First-principles data

We ran rev-vdW-DF2 on SiCl3N(C(CH3)(NCH3))(CH3) adsorbed on Ni/Si-terminated NiSi(010) (axes b < a < c) (remark: a lower, chelated state may have been missed) and found that its maximum Si–Cl bond distance in the adsorbate is 2.08 Å.